DFT-r2SCAN predicts that a (010) film of SrAu2AgGe (about 9 Å thick ({100} on the underlying tetragonal axes), with Sn for the outermost Ge) has a calculated E$_g$ of 0.00 eV.
PBEsol+DMFT gives the (110) surface of CoPtCu [P4mm] (5.7 Å film) a calculated E$_g$ of 0.00 eV.
HISS predicts that a thin (110)-oriented layer of In$_2$Te (about 12 Å thick) has a calculated E$_g$ of 0.00 eV.
HSEsol predicts that the (10$\bar{1}$0) Co$_3$Ru surface [P$\bar{3}$m1, No. 164] (6.7 Å film) has a calculated E$_g$ of 0.00 eV.
DFT-HSE06 predicts that the (100) Au$_2$Sc$_2$Mg surface [P4/mbm, No. 127] (7.6 Å film) has a calculated E$_g$ of 0.00 eV.
HSE06@PBE gives BiAgCs$_2$I$_5$Br [I4mm, No. 107] a calculated E$_g$ of 1.52 eV.
DFT-HSE06 gives a thin (001)-oriented layer of Ga$_2$La$_3$Ge$_4$ (about 8 Å thick (on the ordered crystal's own axes)) a calculated E$_g$ of 0.00 eV.
DFT-HSE06 gives ZrIrP [Pnma] a calculated E$_g$ of 0.00 eV.
DFT-HSE06 gives the (100) surface of Mg2IrZn2 [C2/c] (9.1 Å film) a calculated E$_g$ of 0.00 eV.
DFT-HSE06 predicts that the (101) RuYSb$_2$ surface [P4/nmm, No. 129] (11.8 Å film) has a calculated E$_g$ of 0.00 eV.
DFT-HSE06 predicts that the (11$\bar{2}$0) Al$_6$Ag surface [R$\bar{3}$m, No. 166] (7.2 Å film) has a calculated E$_g$ of 0.00 eV.
DFT-PBEsol predicts that the (100) surface of KAuO2 [Cmcm] (4.3 Å film) has a calculated E$_g$ of 1.66 eV.
optB86b-vdW gives Al$_2$Ru$_3$Ir$_5$Ta$_6$ [I4mm, No. 107] a calculated E$_g$ of 0.00 eV.
r2SCAN+D3(BJ) gives ordered Hf$_{0.25}$Zr$_{0.75}$S$_2$ [R$\bar{3}$m, No. 166] a calculated E$_g$ of 1.10 eV.
DFT (LDA) predicts that ordered GeMgS$_{1.5}$Te$_{0.5}$ [Cm, No. 8] has a calculated E$_g$ of 0.83 eV.
HISS+SOC gives the (010) tellurium surface [P2$_1$2$_1$2$_1$, No. 19] (17.0 Å film) a calculated E$_g$ of 0.65 eV. In experiments on bulk Te (P3121), the band gap is 0.32 eV (298 K).
DFT-HSE06 predicts that Ga$_4$YbMg [P$\bar{6}$m2, No. 187] has a calculated E$_g$ of 0.00 eV.
MS-PBEl gives Ru$_3$OsTi$_2$Si$_2$ [Pn$\bar{3}$m, No. 224] a calculated E$_g$ of 0.27 eV.
GAM gives the (001) surface of CaNi4Sn6 [I-42m] (14.0 Å film) a calculated E$_g$ of 0.00 eV.
DFT-r2SCAN predicts that Bi$_2$Pt$_2$HfMg [I$\bar{4}$2d, No. 122] has a calculated E$_g$ of 0.00 eV.
r2SCAN+SOC gives the (110) surface of TaNbWRu [F-43m] (9.0 Å film) a calculated E$_g$ of 0.00 eV.
DFT-PBEsol predicts that a thin (110)-oriented layer of Pd$_2$Pt$_4$Nb (about 11 Å thick (on the ordered crystal's own axes), with Ni for the outermost Pd) has a calculated E$_g$ of 0.00 eV.
DFT-HSE06 predicts that InAu$_3$Sc$_2$ [P$\bar{3}$m1, No. 164] has a calculated E$_g$ of 0.00 eV.
DFT-r2SCAN gives WBa$_2$O$_3$F$_4$ [Cc, No. 9] a calculated E$_g$ of 4.15 eV.